Calculated properties

* Zn2SnO4 (P4122) with Sb on 3.12% of the Zn sites (7.7×10²⁰ cm⁻³), periodic array of neutral dopants, site beside 4 O, at the undoped r2SCAN lattice, site symmetry 2, no spin-orbit coupling: DFT-r2SCAN (remark: not checked against measurements) calculated Ē(Sb s, gap) − E_V 0.960 eV, calculated bottom of the Sb s in-gap level, above E_VBM 0.71 eV, calculated E_top − E_VBM of the Sb s in-gap band 1.02 eV, occupation of the in-gap Sb s state 100 %, antimony share of the antimony s level in the band gap 27 %